Computed values

| Compound | Case | Theory | Remark | Result |
|---|---|---|---|---|
| β-Si₃N₄(0001) slab capped with 6.0 NH₂/nm² and 6.0 NH/nm² | etch step (*N)2(*NH)Ge(NH2) + HCl(g) → (*N)2(*NH)GeCl + NH3(g) (HCl replacing NH2; Ge in place of the reacting Si atom), 1.50 nm² slab model | RPBE//r2SCAN+rVV10 | r2SCAN+rVV10 missed its lab check on barriers; a higher saddle may lie on the way; the saddle covers only a later part of the step | ΔE‡ measured from the separated reactants 0.72 eV |
| (0001) surface of GaN with three quarters of the topmost gallium atoms capped by OH and the remainder by H₂O | etch step *Ga + *OH + HF(g) + H2O(g) → *Ga-F + H2O(g) + H2O(g) (HF turning OH into H2O, with H2O as the proton's relay), A = 1.05 nm² per surface cell | RPBE//r2SCAN+rVV10 | not checked against measurements; a barrierless path may exist; a lower path may exist; the polar slab has an unscreened field; the surface is metastable, as it has a lower form | energy of the TS referenced to the separated reactants 0.21 eV |
| amorphous Si₄₄O₆₆ cell representing SiOₓ at x = 1.5 | reaction Si-O + NH3 → Si-NH2 + H-O of one molecule with one Si-O bond, minimum over the sampled bonds of this type | r2SCAN on r2SCAN+rVV10 geometries | barely checked against measurements; the glass is a bond-switching model; probably about 0.2 eV too low, to judge by coupled cluster on molecules | barrier height ΔE‡ relative to the infinitely separated molecule and glass 0.79 eV |
| hydroxylated α-Al₂O₃(0001) slab carrying 15.3 bridging OH groups per square nanometre | reaction O-H* + NbF5 → O-NbF4* + HF (first ligand exchange), lateral cell size 1.37 nm² | r2SCAN+rVV10 | this method missed its lab check on barriers | E(TS) − E(separated reactants) -1.25 eV; reverse barrier from the adsorbed products 0.95 eV; overall barrier Eb (biggest climb from any state to a downstream state, up to and including desorption) 0.76 eV |